triclinic Ti4Rb2H3F21 (space group P-1)
functional: r²SCAN shifted to the HSE06 gap
photon energy at which the direct absorption coefficient reaches 1 μm⁻¹: 7.10 eV
computed absorption onset relative to the band gap: 0.19 eV
photon energy at which the direct absorption coefficient reaches 10 μm⁻¹: 7.41 eV
direct-transition absorption coefficient α(589 nm): 0.00 per μm
ideal solar cell efficiency for a 0.5 μm thick absorber with direct absorption only: 0.0 %

hexagonal Bi5MnPr3 (space group P6_3/mcm)
functional: r²SCAN+rVV10
N(E_F): 0.37 per eV per atom

half-Heusler NiScSb
functional: GW (G0W0 from r²SCAN)
quasiparticle renormalization factor Z at the VBM: 0.75
quasiparticle weight at the conduction band minimum: 0.71

Ca5Al2P6 (space group Pbam)
functional: r²SCAN
shear modulus G: 44.3 GPa
Young's modulus: 108 GPa
transverse contraction ratio: 0.21
ρ_calc: 2.56 g/cm³
inverse volume compressibility: 62.7 GPa
elastic anisotropy (universal index): 0.10

TlSc(CO3)2 (space group C2/c)
functional: r²SCAN
electron DOS effective mass: 2.7 m₀
N_C (300 K): 1.1e+20 cm^-3
energy separation to the next conduction band: 0.06 eV
effective mass of holes: 4.0 m₀
density-of-states mass m_d* for holes: 8.1 m₀
effective valence band density of states (300 K): 5.8e+20 cm^-3

Ba3Sr5Mo8O24 (space group P222)
functional: r²SCAN+U
⟨V_Bader⟩(Ba): 21.0 Å^3
⟨V_Bader⟩(Sr): 16.3 Å^3
⟨V_Bader⟩(Mo): 10.2 Å^3
⟨V_Bader⟩(O): 12.6 Å^3

orthorhombic InMgCa3 (space group Cmcm)
functional: r²SCAN
principal EFG component V_zz at the Mg site: -0.33 ×10²¹ V/m²
(V_xx − V_yy)/V_zz at the Mg site: 0.02
modulus of the magnesium nuclear quadrupole coupling e²Qq/h: 1.57 MHz
highest NQR transition frequency for Mg: 0.471 MHz
principal EFG component V_zz at the In site: 2.19 ×10²¹ V/m²
(V_xx − V_yy)/V_zz at the In site: 0.04

monoclinic C8H14B2F8N2 (space group P2_1/c)
functional: r²SCAN+rVV10 shifted to the HSE06 gap
refractive index n_b at 589 nm: 1.51
n(589 nm) at 48° from c: 1.54
RI at 589 nm (vibration direction 17° from a): 1.63

K2BaThTe4 (space group P2/m)
functional: r²SCAN+rVV10
computed direct gap E_g,dir with spin-orbit coupling included: 1.50 eV

NaCu3Te2 (space group R-3m)
functional: r²SCAN
ab-plane effective electron mass: 0.13 m₀
electron effective mass along c: 0.12 m₀

triclinic AgY3O6 (space group P-1)
functional: r²SCAN
ratio of bulk modulus to shear modulus: 2.19
longitudinal elastic wave velocity (v_l): 6.43 km s⁻¹
transverse elastic wave velocity v_t: 3.43 km s⁻¹
v_m: 3.83 km s⁻¹
Θ_D: 479 K
κ_L,min: 1.3 W/mK

La2Pd3AgZn4 (space group P-4m2)
functional: r²SCAN
shear modulus G: 14.7 GPa
Young's modulus: 41.8 GPa
transverse contraction ratio: 0.42
ρ_calc: 8.16 g/cm³
inverse volume compressibility: 91.2 GPa
elastic anisotropy (universal index): 1.8